Calculated properties

## (Mg, Hf)-codoped w-GaN with Mg on 4.17% and Hf on 4.17% of cation sites, zero stress, one Ga44Mg2Hf2N48 special quasirandom structure (SQS), single-domain
r2SCAN+rVV10 results
remark: this method missed its lab check
piezoelectric constant d33: 3.6 pm/V
piezoelectric constant d31: -1.7 pm/V
piezoelectric constant d15: -3.4 pm/V
piezoelectric constant d33,f of a clamped film (along c): 2.57 pm/V

## first transition state in the aqueous oxidation of the Ge-Ge bond of Ge(GeH3)(OH)2-GeH3 (a cluster model of germanium) by ClO⁻, 3 further explicit waters, etchant at 1 mol/L, multistep oxidation; at this point: Ge-O forms
B3LYP-D4/C-PCM results
Ge-Ge distance (bond to the leaving group): 2.446 Å
magnitude of the imaginary frequency: 58 cm-1
Ge-O distance (forming bond): 2.709 Å
angle between the forming bond and the bond to the leaving group: 79 degrees

## anatase TiO2 with 1 N for O and 1 F for O in 16 formula units, lowest arrangement found, stress-free, space group Pmm2, the ideal anatase cell's axes a ≤ b
r2SCAN+rVV10 results
remark: not checked against measurements
lattice constant a: 3.775 Å
lattice constant b: 3.792 Å
lattice constant c: 9.530 Å
volume per formula unit: 34.11 Å³

## aqueous cleavage of the Si-Si bond of SiF-Si at a corner of a ten-atom cage cut from silicon and capped with H, as on a (111) face (a cluster model of silicon) by F⁻, 3 additional explicit water molecules, 1 M etchant, associative mechanism
ωB97M-V/C-PCM//B3LYP-D4 results
remark: this method missed its lab check
Gibbs energy of the reactant complex relative to the separated reactants (25 °C): 44.5 kJ/mol
Gibbs energy of the first intermediate relative to the separated reactants (adduct, 25 °C): 21.0 kJ/mol
Gibbs energy of the second intermediate relative to the separated reactants (with the bond broken and a new group on the center, 25 °C): 53.5 kJ/mol
Gibbs energy of the third intermediate relative to the separated reactants (with the bond broken and a new group on the center, 25 °C): 51.8 kJ/mol
Gibbs energy of the fourth transition state relative to the separated reactants (H transfer, 25 °C): 52.9 kJ/mol
Gibbs energy of the product complex relative to the separated reactants (25 °C): -77.9 kJ/mol

## a-HfO2 (F coverage: 6.7 nm⁻²), reaction F* + aniline → NHPh* + HF, 1.19 nm² supercell
ωB97M-V//r2SCAN+rVV10 results
remark: not checked against measurements; one patch of a glass that a learned potential made; the slab has a lower form
reaction energy (from the separated reactants to the adsorbed products): -0.26 eV
reaction energy (from the separated reactants to the separated products): 0.81 eV
desorption energy of the gaseous product: 1.08 eV

## Si-for-Al and C-for-N co-substitution pair at the (21-30) 180° domain wall of wurtzite-structure AlN, IDB*, kink density 1 per 2.5 cells, wall displacement via kink migration, defect charge state q = 0, located at (0.333, 0.667, 0) and (-0.333, 0.333, 0) in the non-polar reference (parent) cell, wall coverage one per 82 Å²
r2SCAN on r2SCAN+rVV10 geometries results
remark: not checked against measurements
binding energy to the wall (positive if they attract): 0.069 eV
size of its energy difference between the two domains: 0.000 eV

## pristine RuAl(110), C atom (in C6H15O3Si; bonded to 3 H and C; one of 3 alike) of reacted Si(OEt)4 (split into C6H15O3Si (on Al and Ru) and C2H5O (on Al and Ru)), adsorption density 1.00 nm⁻²
PBEsol ΔSCF on r2SCAN+rVV10 geometries results
remark: its lab check passed, but had no case like this; other products may be lower
core-level C 1s binding energy (from the Fermi level, calibrated to one measured line): 284.87 eV

## Ge, point defect Y_Ge, q = +1, Y relaxed off-site, no electron–phonon scattering
r2SCAN + T-matrix and Boltzmann transport results
remark: this method missed its lab check on dopants that give free carriers; rough, as an atom is too loosely held to be harmonic; sensitive to a small gap between the defect's levels
lattice thermal conductivity at 300 K (1e17 defects/cm³): 59.9 W/(m K)
lattice thermal conductivity at 300 K (1e18 defects/cm³): 57.0 W/(m K)
lattice thermal conductivity at 300 K (1e19 defects/cm³): 45.1 W/(m K)
lattice thermal conductivity at 300 K (1e20 defects/cm³): 21.9 W/(m K)

## wurtzite AlN with B on 16.7% of the cation sites, stress-free, one quasi-random Al40B8N48 cell
DFT-r2SCAN results
static permittivity perpendicular to c (at fixed strain): 8.73
static permittivity along c (at fixed strain): 10.12

## bare (0001)-oriented ruthenium surface, ordered monolayer of the carboxylic acid C9H18O2 (R-COOH → RCOO* + ½ H2, R = octyl)
r2SCAN+rVV10 on rev-vdW-DF2 geometries results
remark: not checked against measurements; a small difference, which magnifies errors
reaction energy per added molecule (on going from 3.97 to 4.54 per nm², negative if favourable): -2.8 eV
reaction energy per added molecule (on going from 4.54 to 5.29 per nm², negative if favourable): -1.2 eV

## Cl replacing Al at the coincidence heterointerface of Al3Sc(111) and the N-terminated (0001) face of WC-prototype TaN, one solute atom per 0.87 nm², with TaN strained -1.6% and -1.6% to fit a 1:4 surface-cell match at 0° rotation
DFT-r2SCAN results
remark: this method missed its lab check; an idealized interface, with no sites tried inside the TaN; the fracture surfaces are metastable; the conductor would break within itself first
Rice-Wang change in the work of separation per solute atom (negative if embrittling) (solute on the TaN fracture surface): -2.76 eV
change in the work of separation per area (solute on the TaN fracture surface): -0.51 J/m²

## α-cristobalite SiO2(101) surface with 4.9 single silanol groups per nm², band of the rock of CH3 bonded to N (mixed with the bend of OH bonded to Si; umbrella of CH3 bonded to Si; the highest in wavenumber of 4 such; one mode per cell) at the reacting site after the step O-H* + SiMe2(NMe2)2 → O-SiMe2(NMe2)* + HNMe2, cell area 1.6 nm²
r2SCAN+rVV10 results
remark: such values missed their lab check in r2SCAN+rVV10; the product may have lower forms
harmonic wavenumber: 1284 cm-1

## HfO4Zr (Pc), point defect Pt_Hf, M_tot = 1 μ_B at q = -3, M_tot = 0 μ_B at q = -4
HISS results
remark: it has rearranged away from the named sites; one charge is never the lowest (negative U); such values missed their lab check
relaxation energy (charge -3, from the geometry of charge -4): 1.68 eV
relaxation energy (charge -4, from the geometry of charge -3): 1.62 eV

## surface reaction Al(CH3)2F_ads → Al(CH3)F_ads + CH3_ads on Al3Ti(110), Al termination
harmonic transition-state theory on rev-vdW-DF2 results
remark: this method missed its lab check on barriers
log10 of the forward rate constant in s⁻¹ (200 °C): 11.7
log10 of the forward rate constant in s⁻¹ (300 °C): 11.8
log10 of the forward rate constant in s⁻¹ (400 °C): 11.8
log10 of the backward rate constant in s⁻¹ (300 °C, per site at unit coverages): 11.0
log10 of the reaction probability per collision from the gas (300 °C): 0.0

## fluorinated silicate glass (SiOF) containing 7 at.% F (Si36F8O68 cell), one N2 molecule
r2SCAN on r2SCAN+rVV10 geometries results
remark: not checked against measurements; the glass is a bond-switching model
barrier to permeation (highest point of the easiest path through the glass, relative to the free gas, median over 5 cells): 0.78 eV
barrier to diffusion (highest point of the easiest path through the glass, relative to the lowest site, median over 5 cells): 0.82 eV

## bare W(110) vs. amorphous Si3N4 (4.3 nm⁻² NH2, 4.3 nm⁻² NH), initial uptake of Hf(NO3)4 after the inhibitor aniline (100 Pa; a layer with a one-molecule gap in each cell wherever it stays), precursor supplied at 10 Pa
transition-state theory on rev-vdW-DF2//r2SCAN+rVV10 (no better than guessing on published processes) results
remark: this method missed its lab check on sticking probabilities; first steps on ideal surfaces, not a film's selectivity; one patch of a glass that a learned potential made; the slab has a lower form; this approach missed its lab check on selectivity; uptake on Si3N4 may be too high; uptake on W(110) may be too high
log10 of the uptake rate on W(110) over that on Si3N4 (250 °C): 2.7
log10 of the uptake rate on W(110) over that on Si3N4 (350 °C): 3.4

## monoclinic (P21/c) HfO2 with Er on 18.8% of the cation sites and compensating vacancies on 4.69% of the O sites, stress-free, one quasi-random Hf26Er6O61 cell
r2SCAN+rVV10 results
remark: not checked against measurements
shortest edge of the pseudocubic cell: 5.164 Å
middle edge of the pseudocubic cell: 5.195 Å
longest edge of the pseudocubic cell: 5.306 Å

## a-InGaZnO (In:Ga:Zn = 1:3:2), Ga atom (bonded to 4 O; 3.59 Å from the defect) at interstitial H (charge +1; as a hydroxyl; nearest metals Zn at 2.2 Å, Zn at 2.4 Å, Ga at 2.4 Å, Zn at 2.5 Å and Zn at 2.5 Å)
HSE06 on r2SCAN geometries results
remark: such values missed their lab check; a learned potential made the glass
quadrupole coupling C_Q of ⁷¹Ga: -13.9 MHz

## W in place of Si at the WSi2(110) (tetragonal) / TiN(111) (N-terminated) coincidence interface, 1 antisite/0.71 nm², 4:9 surface-cell match, twist angle 0.2°, strain in TiN of 1.2% and 0.4%
RPBE results
remark: the same calculation in r2SCAN missed its lab check; an idealized interface, with no sites tried inside the TiN
Rice-Wang change in the work of separation per antisite atom (negative if embrittling) (antisite atom on the WSi2 fracture surface): -0.86 eV

## homogeneous gas reaction in which Co(CH2CHCH2)(CO)2 oxidatively adds SiH4 to afford CoH(CH2CHCH2)(SiH3)(CO)2
transition-state theory with Eckart tunneling on ωB97M-V//ωB97X-D3(BJ) results
remark: this method missed its lab check on rates; part of the path wasn't followed, so the barrier may be higher; overstated, as the saddle lies below the reactants; may be far slower at low pressure
log10 of the rate constant in cm³ molecule⁻¹ s⁻¹ (100 °C, high-pressure limit): -13.0
log10 of the rate constant in cm³ molecule⁻¹ s⁻¹ (200 °C, high-pressure limit): -13.2
log10 of the rate constant in cm³ molecule⁻¹ s⁻¹ (300 °C, high-pressure limit): -13.2
log10 of the rate constant in cm³ molecule⁻¹ s⁻¹ (400 °C, high-pressure limit): -13.2

## the reaction CHCHCC* → C2H2* + C2* on Mo(321)
optB88-vdW//rev-vdW-DF2 results
remark: the same calculation in rev-vdW-DF2 missed its lab check
activation barrier from the adsorbed reactant: 0.89 eV

## Si-substituted wurtzite Al0.75Sc0.25N (cation-site fraction 6.25%) with compensating cation vacancies (cation-site fraction 2.08%), (0001) film, +3% biaxial strain, one Al32Sc12Si3N48 SQS, single-domain
DFT-PBEsol results
remark: not checked against measurements
piezoelectric constant e31: -0.47 C/m²
piezoelectric constant e15: -0.09 C/m²
piezoelectric constant e31,f of a clamped film: -4.50 C/m²

## Pt (Fm-3m), slip by 1/6[11-2] on the (111) plane, ε⊥ = −3% (tension positive), energies as enthalpies at the resulting constant normal stress
RPBE on r2SCAN geometries results
remark: not checked against measurements
unstable stacking fault energy (relaxed only along the normal): 404 mJ/m²
fault energy after the whole slip (relaxed only along the normal): 370 mJ/m²

## SiC* dissociation to C* and Si* on the Al/Ni termination of NiAl(110)
harmonic transition-state theory on optB88-vdW//rev-vdW-DF2 results
remark: the same calculation in rev-vdW-DF2 missed its lab check on barriers
log10 of the forward rate constant in s⁻¹ (200 °C): 4.4
log10 of the forward rate constant in s⁻¹ (300 °C): 5.8
log10 of the forward rate constant in s⁻¹ (400 °C): 6.8
log10 of the backward rate constant in s⁻¹ (300 °C, per site at unit coverages): 5.9